Simulation summary

We ran r²SCAN on interstitial Cu at the Σ5 (310)[001] symmetric tilt grain boundary in rock-salt TiN (solute coverage of one atom per 0.57 nm²) (remark: not checked against measurements) and found that its E_seg at the most stable site, relative to a bulk TiN interstitial site (negative = bound) is -5.65 eV.